| Formula | Space group | Method | Remark | Energy of mixing from KZnF3 and RbZnF3 in the Pm-3m structure [meV/atom] |
|---|---|---|---|---|
| RbKZn2F6 | Fm-3m | PW91 | doubtful: it includes the strain energy of another functional's geometry | 1.293 |